Computed values

| Compound | Space group | Method | Result |
|---|---|---|---|
| tantalum iridium telluride (TaIrTe$_4$) | No. 10 | r2SCAN+rVV10 | net magnetic moment 0.00 μB per atom |
| Mo$_5$GdO$_8$ | No. 14 | r2SCAN+U | formation energy -1.99 eV per atom |
| Al$_3$ZrSc$_{12}$ | No. 187 | DFT-r2SCAN | bulk modulus 65 GPa |
| AlCuHo (21$\bar{3}$1) surface | No. 189 | DFT-r2SCAN | surface energy 1.53 J/m² |